| Crystal | System | Theory | Remark | Gain of s electrons in the atom's sphere (relative to the same atom without the defect) |
|---|---|---|---|---|
| a-InGaZnO₄ (cooling rate 3 K/ps) | Ga atom (with a share of the trapped electrons; neighbours O at 1.87, 1.87 and 1.92 Å; nearest metal In at 2.61 Å; 1.47 Å from the defect) at an O vacancy (charge 0; the missing O was bonded to 1 In, 1 Ga and 1 Zn; nearest metals Ga at 1.5 Å, Zn at 1.8 Å, In at 1.8 Å, In at 3.4 Å and Zn at 3.4 Å) | DFT (r2SCAN) | a learned potential made the glass | 0.05 |